Computed values

At the r2SCAN+D3(BJ)-ATM level, orthorhombic MgZnTe$_{2}$ in Pmc2$_{1}$, No. 26 (-2.4% equibiaxial strain in (100)) shows a mean electronic dielectric constant ε$_{∞}$ of 6.197 and a static refractive index n(0) averaged over directions of 2.489.
At the EV93 level, tetragonal Al$_{2}$GeSe in I-42d, No. 122 shows a mean electronic dielectric constant ε$_{∞}$ of 9.577 and a static refractive index n(0) averaged over directions of 3.095.
According to r2SCAN+D3(BJ)-ATM, monoclinic Li$_{2}$SiSe$_{3}$ in Cc, No. 9 (at the lattice parameters of Li$_{2}$SiS$_{3}$) has a mean electronic dielectric constant ε$_{∞}$ of 5.134 and a static refractive index n(0) averaged over directions of 2.266.
At the DFT-PBEsol level, orthorhombic GaAl$_{3}$P$_{3}$N in Pmm2, No. 25 (remark: doubtful) shows a mean electronic dielectric constant ε$_{∞}$ of 9.274 and a static refractive index n(0) averaged over directions of 3.045.
According to r2SCAN+D3(BJ), trigonal Na$_{2}$ZrF$_{6}$ in P-31m, No. 162 has a mean electronic dielectric constant ε$_{∞}$ of 2.043, a static refractive index n(0) averaged over directions of 1.429 and a n$_{e}$ − n$_{o}$ of 0.004.
At the DFT-PBEsol level, trigonal NaIrTe$_{2}$ in P-3m1, No. 164 (remark: doubtful) shows a mean electronic dielectric constant ε$_{∞}$ of 16.47, a mean κ$_{lat}$ (T = 300 K) of 6.172 W/mK, a κ$_{lat}$ ⊥ c at room temperature of 8.663 W/mK, a lattice thermal conductivity in the c direction at room temperature of 1.190 W/mK, an average lattice thermal conductivity of the isotopically pure crystal at room temperature of 6.250 W/mK and a static refractive index n(0) averaged over directions of 4.058.
According to DFT-PBEsol, orthorhombic TeO$_{3}$ in Pnna, No. 52 has a mean electronic dielectric constant ε$_{∞}$ of 4.239 and a static refractive index n(0) averaged over directions of 2.059.
According to DFT (r2SCAN), Sr2Si2As3P in C2 has a mean electronic dielectric constant ε$_{∞}$ of 9.153 and a static refractive index n(0) averaged over directions of 3.025.